crystal, space group, functional, remark, enthalpy of formation [eV/atom]
Lu2SeO5, "Aem2, orthorhombic", DFT (PBEsol), doubtful: it includes the strain energy of another functional's geometry, -2.51
Mg2Zn3Se4Te, "Imm2, orthorhombic", r2SCAN-L, doubtful: it includes the strain energy of another functional's geometry, -0.95
Mo5Ru3Ni2, "Cm, monoclinic", DFT (LDA), doubtful: it includes the strain energy of another functional's geometry, 0.11
MgBi2O6, "Cmmm, orthorhombic", SCAN, doubtful: it includes the strain energy of another functional's geometry, -1.29
Pt2PbSi2, "P6_3/mmc, hexagonal", DFT (PBEsol), -, -0.44
Al3B3As4Sb2, "P3m1, trigonal", hybrid DFT (HSE06), doubtful: it includes the strain energy of another functional's geometry, 0.03
BaSrHf2O6, "P4/mmm, tetragonal", DFT (PBEsol), -, -3.50
Ag2CuAu3, P3m1, DFT (r2SCAN), -, 0.01
Sr2CaO2I2, C2/m, DFT (PBEsol), -, -2.46
Al6P4SbAs, "C222, orthorhombic", PBEsol+D3(BJ), doubtful: it includes the strain energy of another functional's geometry, -0.37
Au3AgSn3, Cm, AM05, doubtful: it includes the strain energy of another functional's geometry, -0.03
C3H20N4O10, "Fmm2, orthorhombic", HSE06+D3(BJ), -, -0.93
HfSb, "Fm-3m, cubic", DFT (r2SCAN), -, -0.40
V5CoSi2, "P-4m2, tetragonal", RPA@r2SCAN, -, -0.43
AgCu2MnSe4, "Aem2, orthorhombic", MACE-MPA-0 (machine-learned potential), -, -0.22
Na3SbTe4, "Cmmm, orthorhombic", r2SCAN-L, doubtful: it includes the strain energy of another functional's geometry, -0.57